We ran DFT-r2SCAN on F at the Σ3 (111)[1-10] symmetric tilt grain boundary in fcc Ir (substituting for Ir on the boundary plane, one solute atom per 0.77 nm²) (remark: this method missed its lab check) and found that its solute binding energy relative to a substitutional site in bulk Ir, negative if bound is -0.30 eV.